Simulation summary

Ni4GaGe3 in Im-3m by PBEsol => lowest optical phonon frequency at Γ (imaginary shown as negative) 27.19 cm^-1
NaCaLuH6 in P-6, at 5 GPa by r2SCAN => lowest optical phonon frequency at Γ (imaginary shown as negative) 71.30 cm^-1
Mg₅Zn₂O₇ in I4/mmm, at 10 GPa by PBEsol => lowest optical phonon frequency at Γ (imaginary shown as negative) 103.3 cm^-1, Tr(κL)/3 at 300 K 27.13 W/(m·K), κL perpendicular to c at 300 K 30.58 W/(m·K), κl,avg (300 K, no isotope scattering) 28.41 W/(m·K)
ordered Ti₀.₅Hf₀.₅Ga₀.₅Al₀.₅ in Pmmm, on the lattice of TiNbGaAl by PBEsol => lowest optical phonon frequency at Γ (imaginary shown as negative) 159.4 cm^-1
Rh₅CuAl₄ in P4/mmm by PET-OMat-S (machine-learned potential) => lowest optical phonon frequency at Γ (imaginary shown as negative) 72.45 cm^-1
MgSe in R3m, +3% uniaxial strain along [1-100], other dimensions held by PBEsol => lowest optical phonon frequency at Γ (imaginary shown as negative) 49.25 cm^-1, average electronic part of the relative permittivity 4.769, long-wavelength index of refraction (isotropic average) 2.184; vs measured: unstrained MgSe (phase not stated): refractive index 2.44 (at 589 nm); unstrained MgSe (rock-salt, Fm-3m): electronic permittivity 5.95
Ag₂CdZrS₄ in I-42m, -1.5% biaxial strain in the (100) plane, other dimensions held by r2SCAN => lowest optical phonon frequency at Γ (imaginary shown as negative) 28.92 cm^-1
Nb₃Pb in Cmcm by PBEsol => lowest optical phonon frequency at Γ (imaginary shown as negative) -133.6 cm^-1
cassiterite (SnO₂), +1.6% uniaxial strain along [110], other dimensions held by r2SCAN => lowest optical phonon frequency at Γ (imaginary shown as negative) 129.1 cm^-1
NiAlGe in F-43m, at 8 GPa by r2SCAN => lowest optical phonon frequency at Γ (imaginary shown as negative) 236.3 cm^-1
ordered K₀.₅Rb₀.₅AgO₂ in Amm2 by PBEsol => lowest optical phonon frequency at Γ (imaginary shown as negative) 72.53 cm^-1, average electronic part of the relative permittivity 3.944, long-wavelength index of refraction (isotropic average) 1.986
SnO in Pmn2₁, +1% biaxial strain in the (001) plane by r2SCAN+rVV10 => lowest optical phonon frequency at Γ (imaginary shown as negative) 103.6 cm^-1
Mg₂ZnSTe₂ in Imm2 by PET-OMat-S (machine-learned potential) => lowest optical phonon frequency at Γ (imaginary shown as negative) 45.22 cm^-1
LuGe₂NbO₈ in I-4 by PBEsol => lowest optical phonon frequency at Γ (imaginary shown as negative) 136.6 cm^-1, average electronic part of the relative permittivity 5.373, Tr(κL)/3 at 300 K 6.007 W/(m·K), κL perpendicular to c at 300 K 6.800 W/(m·K), lattice thermal conductivity parallel to c (300 K) 4.420 W/(m·K), κl,avg (300 K, no isotope scattering) 6.038 W/(m·K)
Ca₃Sc₂O₆ in I4/mmm, on the lattice of Ca3Al2O6 by r2SCAN => lowest optical phonon frequency at Γ (imaginary shown as negative) 82.93 cm^-1, average electronic part of the relative permittivity 3.957, long-wavelength index of refraction (isotropic average) 1.989, birefringence n∥ − n⊥ relative to the optic axis -0.019
BaCd₂F₆ in Immm by r2SCAN => lowest optical phonon frequency at Γ (imaginary shown as negative) 79.88 cm^-1, average electronic part of the relative permittivity 2.543, long-wavelength index of refraction (isotropic average) 1.595